| formula | space group | system | theory | remark | total magnetic moment per atom [Bohr magnetons per atom] |
|---|---|---|---|---|---|
| sodium plutonium oxide Na₃PuO₄ | Fmmm | +3.6% (001) biaxial strain | PBE0 | - | 0.4 |
| Co3Ni3Al5Ge | Cmm2 | - | GGA-PBEsol | - | 0.1 |
| Fe4Ga3Si | Im-3m | - | MS2 | - | 0.7 |
| VPt2S6 | R-3 | spins alternating (0001) planes | mBEEF | - | 0.0 |
| molybdenum bromide MoBr₄ | C2/m | - | HSE | - | 0.2 |
| Nb3VSe8 | P-6m2 | - | r2SCAN+D3(BJ) | - | 0.3 |
| Rb2VBr5 | I4mm | -2.4% uniaxial strain along [001], other dimensions held | mBEEF | - | 0.2 |
| Fe4Pd3Ni | I4/mmm | -1.6% biaxial strain in the (001) plane | GGA-PBEsol | - | 1.6 |
| dysprosium oxide Dy₂O₃ | P3̄m1 | keeping the Pm₂O₃ lattice | GGA-PBEsol | - | 2.0 |
| RuCoNi2Al4 | Amm2 | - | GGA-PBEsol | - | 0.0 |
| francium copper chloride Fr₂CuCl₅ | P4/mmm | - | r2SCAN+SOC | - | 0.2 |
| magnesium nickel oxide MgNi₂O₅ | Cmcm | ferromagnetically ordered | vdW-DF | - | 0.4 |
| ordered Zr₀.₅Ti₀.₅VPd₆ | I4/mmm | - | r²SCAN | - | 0.2 |
| CaFeTeO6 | P312 | spins 120° spiral | GGA-PBEsol | - | 0.0 |
| Ti₃CrCN | Amm2 | - | vdW-DF2 | - | 0.1 |
| intermetallic TaWMoCo₅ | Amm2 | - | GGA-PBEsol | - | 0.1 |
| ordered CaCuCrTe₀.₅S₂.₅ | Pm | - | HSE | - | 0.5 |
| MgMn₇S₄Se₄ | P3m1 | keeping the MgZn₇S₄Se₄ lattice | HSE | - | 2.2 |
| ordered CoPdGe₀.₅Si₀.₅ | P4mm | - | GGA-PBEsol | - | 0.2 |
| intermetallic CrZn | Pm3̄m | - | r2SCAN-L | - | 0.0 |
| intermetallic FeCo₂Pt₅ | Cm | - | r²SCAN | - | 1.2 |
| VCd3 | Pm-3m | -1.5% uniaxial strain along [110] | LDA | not the ground state; doubtful: the cells may be in different spin or electronic states, so their differences needn't come from the stated change | 0.0 |
| Fe6GeO8 | Fm-3m | at 6 GPa | LAK | - | 1.1 |
| rubidium rhodium oxide Rb₃RhO₄ | I4/mmm | -2% uniaxial deformation along [100] | HSE | - | 0.2 |
| chromium oxide CrO | P4₂/mmc | keeping the CuO lattice | GGA-PBEsol | - | 1.5 |
| intermetallic Mn₁₄FeAl | Amm2 | - | GGA-PBEsol | doubtful | 0.1 |
| Mn3N | P6322 | - | LDA | - | 1.8 |
| Fe6SnGe | P4/mmm | on the lattice of Fe6GaGe | GAM | - | 1.9 |
| intermetallic Fe₃Co₆Ni₂Pd₄ | Cm | ordered Cm structure with 67% unlike-atom pairs | HSE | - | 1.6 |
| FeTiO3 | Pnma | on the lattice of CdTiO3 | MVS | - | 0.8 |
| BaNiTe₂O₈ | R3̄ | magnetic ordering: 120° spiral | LDA+U | - | 0.0 |
| intermetallic CoPt₅Cu₄ | P4/mmm | - | r²SCAN | - | 0.3 |